Simulation summary

- Ti₃ZrS₇Se (P3m1), using the ZrSn₃S₇Se cell parameters: rVV10 (remark: doubtful: the gap is so narrow that the bands may be crossed or inverted) calculated E_g 0.14 eV
- GaNiFeMn (Imm2): hybrid DFT (HSE06) calculated E_g 0.00 eV
- GaInMg₂Ag₄ (P4/mmm): hybrid DFT (HSE06) calculated E_g 0.00 eV
- Ag₂Ba₂SeTeH₂ (P4mm): MN12-L calculated E_g 1.76 eV